H interstitial in amorphous InGaZnO₄ (cooling rate 270 K/ps) (168-atom sample no. 3) was studied in HISS (remark: a learned potential made the glass; not checked against measurements), where its (+1/-1) CTL below the CBM (minimum-energy site for each charge, hydridic H only at -1) equals -0.70 eV and its (+1/-1) charge transition level below the conduction band minimum, between the most stable site of each charge state equals -0.51 eV.